Crystal	Space group	System	Theory	Remark	Result
In2Al3As4Bi	R3m	-	optB88-vdW	doubtful: it includes the strain energy of another functional's geometry	energy of formation -0.28 eV/atom
Mo5Al	Cmmm	-	DFT (r2SCAN)	-	volume 15.4 Å³/atom
Nb2Ni3RhAl6	I4mm	at 10 GPa	DFT (PBEsol)	-	lowest optical phonon at the zone centre (negative if imaginary) 136.2 cm⁻¹
NaIn2ClBr2	I4/mmm	-	DFT (r2SCAN)	-	density 3.760 g/cm³; mean distance to the nearest neighbour 2.912 Å; lattice constant a 4.526 Å; lattice constant c 19.31 Å; mean distance from the Na site to its 6 nearest neighbours 3.062 Å